Simulation summary

Q: What does DD-PBE0 on HSE06 geometries give for Se on Si's site next to a vacancy of Si in diamond cubic Si (Fd-3m) (charge -1, spin 1/2, about Cs symmetry, nucleus: Si with 4 Si at 2.37 to 2.43 Å, 2.43 Å from the atom with the most spin, mean of 2 alike) (remark: sensitive to the k-mesh)?
A: The Voronoi atomic spin population ρ is 0.062 electrons.

Task: estimate the HSE06+rVV10 on r2SCAN+rVV10 geometries result for one Pd atom on free-standing monolayer 1T-PtSe2 with two Se vacancies, one in each face and as close as they can be (where it lands, in a periodic sheet of 46 atoms).
Answer: HOMO energy referenced to vacuum at the atom-bearing face -5.69 eV and absolute LUMO level on the vacuum scale, atom side -4.52 eV

Task: estimate the ωB97M-V/SMD//B3LYP-D4 result for the aqueous SiCl(OH)2-Cl + H2O reaction (Si–Cl cleavage assisted by HF) (extra explicit waters: 3, etchant: 1 M, mechanism: associative) (remark: this method missed its lab check).
Answer: gas-phase electronic energy component of the Gibbs free energy of activation at 25 °C 29.1 kJ mol⁻¹, implicit-solvent correction to the activation free energy at 25 °C -51.1 kJ mol⁻¹, ZPE correction to the activation free energy at 25 °C 11.5 kJ mol⁻¹, ΔH_therm contribution to ΔG‡(25 °C) -1.4 kJ mol⁻¹ and -TΔS term in the Gibbs free energy barrier at 25 °C 56.7 kJ mol⁻¹

Task: estimate the rev-vdW-DF2//r2SCAN+rVV10 result for the reaction Ru(tmm)(CO)3 → C7H5O3Ru* + H* (by C-H scission; Ru(tmm)(CO)3 = tricarbonyl(trimethylenemethane)ruthenium) at a full inhibitor layer of acetylacetone (enol) (bound by Hacac → C5H7O2* + ½ H2; 2.7 per nm²) on Co(0001) (clean surface) (simulation cell cross-section 1.47 nm²) (remark: not checked against measurements; an unconfirmed saddle; the inhibitors move aside, over an unknown barrier; the top may be a constrained point on the way into the layer).
Answer: ETS − E(separated reactants) 1.48 eV, energy barrier with respect to the adsorbed state 1.92 eV and ΔETS = ETS(with inhibitor) − ETS(without inhibitor), best site on each surface 3.66 eV

Task: estimate the r2SCAN+rVV10 result for Ga-doped antipolar orthorhombic Pbca Hf0.5Zr0.5O2 with 6.25% Ga on the cation sites and 1.56% charge-compensating O vacancies on the O sites (on a (001) polar-phase template at -1% epitaxial strain, in its own energetically favored orientation, one Hf15Zr15Ga2O63 quasirandom configuration).
Answer: mean net Bader charge of Ga 2.01 e, mean net Bader charge of Hf 2.73 e, mean net Bader charge of Zr 2.68 e and mean net Bader charge of O -1.35 e

Q: What does PBE0-D3(BJ)//ωB97X-D3(BJ) give for the gas-phase dissociative ionization e⁻ + Sn(dmamp)2 → Sn(dmamp)⁺ + dmamp + 2 e⁻ (dmamp: 1-dimethylamino-2-methyl-2-propoxo) (remark: not checked against measurements)?
A: The 0 K thermochemical threshold energy is 9.07 eV.

Task: estimate the optB88-vdW//r2SCAN+rVV10 result for the reaction N-H* + MoOF4 → N-MoOF3* + HF at a full inhibitor layer of acetic acid (bound by AcOH + NH2* → C2H3O2* + NH3; 4.3 per nm²) on non-crystalline Si3N4 with 4.3 surface NH2 and 4.3 surface NH per square nanometer (simulation cell cross-section 1.16 nm²) (remark: not checked against measurements; a structure isn't fully relaxed; from a constrained structure, not a true saddle; its edge-sharing tetrahedra may be unusually reactive; one patch of a glass that a learned potential made; the slab has a lower form).
Answer: ETS − E(separated reactants) 0.07 eV, energy barrier with respect to the adsorbed state 1.36 eV and ΔETS = ETS(with inhibitor) − ETS(without inhibitor), best site on each surface 0.81 eV

Q: What does r2SCAN give for an O atom (bonded to 2 In and 1 Ga; 2.84 Å from the defect) at interstitial H (charge -1; as H on metal; nearest metals In at 1.8 Å, In at 2.1 Å, Ga at 2.9 Å, In at 3.6 Å and In at 3.7 Å) in amorphous In-Ga-Zn oxide (In:Ga:Zn = 10:1:1) (remark: not checked against measurements; a learned potential made the glass; usually not the lowest form at this charge; without the cell's charged background, about 0.2 eV higher per unit of positive charge; with the core hole its sign may differ)?
A: The initial-state ΔBE(O 1s) vs. the O mean in the defect-free film is -0.63 eV and the initial-state contribution to the O 1s binding energy shift, referenced to the same atom with no defect present is -0.33 eV.

Task: estimate the r2SCAN result for the In_i defect in o-hafnium(IV) oxide (#29) (in the lowest-energy configuration along its migration path) (remark: depends on the cell's size; not checked against measurements).
Answer: relaxation volume (charge state +3, electron reservoir at the VBM) 26.4 Å³ and V_rel (q = +3, EF = CBM) 31.8 Å³

Q: What does HSE06 ΔSCF on r2SCAN+rVV10 geometries give for a Si atom (in ClHSi; bonded to H and Cl, and to 2 O of the surface) of the adsorbed product of the step O-H* + O-SiHCl2* → (O)2SiHCl* + HCl (earlier: SiHCl3 binds at O-H and loses Cl as HCl) on a-InGaZnO4 with OH coverage of 6.9 nm⁻² (0.86 nm⁻² coverage) (remark: not checked against measurements; one small patch, and a learned potential made the glass; the surface is metastable, as it has a lower form; the product may have lower forms)?
A: The Si 2p3/2 core-level shift relative to Si bonded to H and 3 Cl in gas-phase SiHCl3 is -2.65 eV.

Task: estimate the PBE0-D3(BJ) result for gaseous MoCl4(thf)2 (thf: tetrahydrofuran).
Answer: broken-symmetry singlet–triplet energy difference, E(BS singlet) − E(triplet) 28.6 kJ mol⁻¹

Task: estimate the PBE0-D3(BJ)//ωB97X-D3(BJ) result for the gas-phase ion-pair formation e⁻ + SiF(NHMe) → SiF⁻ + NHMe⁺ (rearranged) + e⁻ (remark: not checked against measurements).
Answer: 0 K thermochemical threshold energy 9.40 eV

Task: estimate the r2SCAN+rVV10 + SOC result for an adatom of Bi on free-standing monolayer 2H-WSe2 (remark: such values missed their lab check).
Answer: E(-/0) - E_VBM 1.78 eV, E_CBM - E(-/0) -0.36 eV and position of the 0/-1 defect transition level relative to E_vac -3.31 eV

Task: estimate the rev-vdW-DF2 result for SiH3(NEt2) adsorbed on bare Mo(110) (molecular adsorbate, areal density 0.89 nm⁻²) (remark: at best metastable, as a reacted form is lower in r2SCAN+rVV10).
Answer: min. d(Si–Mo), adsorbate Si to surface Mo 2.55 Å

Q: What does transition-state theory on r2SCAN+rVV10 give for the reaction Hf(OtBu)4 → Hf(OtBu)3* + OtBu* (Hf(OtBu)4 = tetrakis(tert-butoxo)hafnium) at a full inhibitor layer of pyridine (bound by pyridine → C5H4N* + ½ H2; 4.7 per nm²) on W(110) (clean surface) (10 Pa gas pressure, 1.48 nm² cell) (remark: not checked against measurements; a structure isn't fully relaxed; from a constrained structure, not a true saddle; the final products' energy is unknown; the inhibitors move aside, over an unknown barrier; with estimated vibrations)?
A: The log10(net TOF / s⁻¹) at 150 °C, without competing reactions is -57.1, the log10(net TOF / s⁻¹) at 250 °C, without competing reactions is -47.6 and the log10(net TOF / s⁻¹) at 350 °C, without competing reactions is -41.1.

Task: estimate the HSE06 result for orthorhombic ScNiGe (#62) (crystal structure from r2SCAN, cell edges b, a, c in order of increasing length).
Answer: areal ballistic conductance for transport normal to the (111) plane 0.516 ×10¹⁵ S/m²

Task: estimate the rev-vdW-DF2 result for the decomposition of chemisorbed or physisorbed HN(CH3)2 to surface-bound N(CH3)2 and H on Co/Si-terminated CoSi(100).
Answer: length of the breaking N-H bond in the transition state 1.38 Å, ν_imag of the transition state (magnitude, slab frozen) 1005 cm-1, net Bader charge of the adsorbate at the transition state -0.32 e and ZPE difference between transition state and initial state -0.19 eV

Task: estimate the r2SCAN+rVV10 result for a shorted capacitor of wurtzite GaN (0001) between N-ended MoN(0001) electrodes (8 cation planes thick, NiAs-type MoN strained to fit the film, abrupt single-domain model) (remark: not checked against measurements; an electrode reconstructed; carriers spilled into the film in r2SCAN+rVV10, so barriers and fields reflect a pinned band edge, not the interface).
Answer: normalized out-of-plane polarization P/P_bulk in the middle of the film 104 %

Task: estimate the HSE06 ΔSCF on r2SCAN+rVV10 geometries result for a surface Al atom (bonded to 3 O and F, and to F of the adsorbate; 3.2 Å below the adsorbate-free surface's top heavy atom) beside reacted XeF2 (split into Xe (with no bond to the surface) and 2 × F (on Al)) on amorphous Al2O3 with 7.2 F per nm² (coverage 0.90 per nm²) (remark: its lab check passed, but had no case like this; one small patch, and a learned potential made the glass; the surface is metastable, as it has a lower form; its calibration, in a metal, may not carry over; other products may be lower).
Answer: BE(Al 2p3/2) relative to E_vac of the surface prior to adsorption (single-line experimental calibration) 82.27 eV

Task: estimate the harmonic transition-state theory on optB88-vdW//rev-vdW-DF2 result for CCC* dissociation to C2* and C* over Si-terminated tetragonal MoSi2 (112) (remark: the same calculation in rev-vdW-DF2 missed its lab check on barriers; the surface itself rearranges).
Answer: lg(k_fwd/s⁻¹) at 200 °C -5.5, lg(k_fwd/s⁻¹) at 300 °C -2.3, lg(k_fwd/s⁻¹) at 400 °C 0.0 and log10 of the reverse rate constant in s⁻¹ at 300 °C, per site at unit coverages 7.0

Q: What does PBEsol give for the band of the Hf-N stretch of N bonded to two C and Hf (mixed with the rock of CH3 bonded to N; the higher in wavenumber of 2 such; one mode per cell) at the reacting site before the step O-H* + O-Hf(C5H5)(NMe2)2* → (O)2Hf(C5H5)(NMe2)* + HNMe2 (earlier: HfCp(NMe2)3 binds at O-H and loses NMe2 as HNMe2) on a-SiO2 surface at a coverage of 4.1 OH/nm² (supercell cross-section 1.5 nm²) (remark: one small patch, and a learned potential made the glass)?
A: The average length of the bonds undergoing the stretching vibration is 1.999 Å.

Q: What does r2SCAN+rVV10 give for initially bare Si0.5Ge0.5(100), with buckled dimers (p(2×2)), after adsorbing 9.8 Br per nm² (1.23 nm^2 surface supercell) (remark: a rebuilt layer, which a real surface needn't reach; from a provisional projection; one random arrangement of the alloy)?
A: The mean ICOHP per Br–Si bond, added Br with 1 Si neighbours is -6.40 eV and the mean ICOBI per Br–Si bond, added Br with 1 Si neighbors is 0.92.

Task: estimate the r2SCAN+rVV10 result for the reaction Ge-H* + MoO2Cl2 → Ge-MoO2Cl* + HCl (ligand exchange on a hydrogen-ended surface) on Ge(100)-(2×1)-H with singly H-terminated dimer atoms (periodic surface cell, 1.28 nm²).
Answer: d_Mo-Ge (new bond, final state) 2.57 Å

Task: estimate the ωB97X-D3(BJ) result for gaseous Ga(OH)2⁺ (singlet, cation of: dihydroxogallium).
Answer: Hirshfeld charge of the gallium atom 1.09 e and Hirshfeld charge on each OH ligand -0.04 e

Task: estimate the scalar-relativistic ωB97M-V result for an isolated pair of neutral O and Au atoms (lowest electronic state found, head-on collision, by centre-of-mass energy) (remark: not checked against measurements).
Answer: distance of closest approach r0 at E = 1000 eV 0.494 Å and distance of closest approach r0 at E = 3000 eV 0.3338 Å

Q: What does rev-vdW-DF2 give for H2 adsorbed on Ru(0001) precovered with 2.9 tmm per nm² (1.02 nm² cell, tmm: trimethylenemethane) (remark: an adsorbed state may be short-lived)?
A: The minimum bond length from adsorbed-species hydrogen to surface ruthenium is 1.72 Å and the d(H–H) in the adsorbate is 0.93 Å.

Task: estimate the PBEsol result for adsorbed atomic S on the (111) surface of Pt (Fm-3m) (unreconstructed, with the B step (close-packed, with a triangular microfacet), on the vicinal (332) surface with terraces 12.8 Å wide, one S per 8.3 Å of step, with S at the step, in an fcc hollow, bonded to 2 Pt of the terrace and 1 Pt of the step's foot).
Answer: height h above the ideal (unrelaxed) step edge -0.63 Å, lateral position relative to the bulk-terminated step edge (lower-terrace side positive) 2.55 Å and minimum S-Pt distance 2.26 Å

Task: estimate the rev-vdW-DF2//r2SCAN+rVV10 result for atomic H adsorbed on bare wurtzite ZnO(10-10) (adsorbate density 0.75 nm^-2) (remark: not checked against measurements; a self-trapped state could be lower; the gap nearly closes, so it's sensitive to the cell and method).
Answer: Ead (negative values indicate attraction to the surface) -2.74 eV and adsorption energy per half H2 molecule consumed, free H2 as reference -0.31 eV

Q: What does rev-vdW-DF2 give for Ge on B's site beside an adatom of H in free-standing monolayer h-BN (remark: depends on the cell's size; not checked against measurements)?
A: The binding energy Eb (positive if bound) for neutral defects is 3.52 eV.

Q: What does ωB97M-V/SMD//B3LYP-D4 give for aqueous-phase Si–N bond scission via acidic hydrolysis with H3O⁺ at the Si(OH)2-NH site of a Si(OH)2NH(SiH2NH)2 ring cluster representing silicon nitride (extra explicit waters: 3, etchant: 1 M, mechanism: associative) (remark: this method missed its lab check; ωB97M-V's Si-N barriers are far below those from measured etch rates)?
A: The Gibbs energy of activation at 25 °C taken as the largest increase from the reactants or any preceding minimum is 44.9 kJ mol⁻¹, the base-10 logarithm of the per-bond Eyring rate in s⁻¹ at 25 °C and an etchant concentration of 1 mol L⁻¹ is 4.9 and the dilute-limit log k at 25 °C (k = second-order Eyring rate constant per bond in M⁻¹ s⁻¹) is 4.9.

Q: What does r2SCAN+rVV10 give for a surface Si atom (bonded to 3 Co and 2 Si, and to N of the adsorbate; 0.1 Å above the adsorbate-free surface's top heavy atom) beside reacted SiH3(NMe2) (split into C2H8NSi (on Co and Si) and H (on Co and Si)) on bare CoSi2(111), ending in a Si-Co-Si trilayer (coverage 0.91 per nm²) (remark: other products may be lower)?
A: The shortest Si–Co bond length is 2.27 Å, the longest Si–Co bond length is 2.31 Å, the shortest Si–Si bond length is 2.59 Å, the maximum bond distance r_max(Si–Si) is 2.60 Å and the Si–N bond length to the adsorbate is 1.94 Å.

Task: estimate the ωB97X-D3(BJ) result for the gas-phase oxidative addition Ir(acac) + H2 → IrH2(acac) (acac: acetylacetonate).
Answer: Hirshfeld atomic charge on iridium in reactant 1 0.05 e, length of the reacting H–H bond in the second reactant 0.76 Å and Mayer bond index of the reacting H–H bond of the second reactant 1.00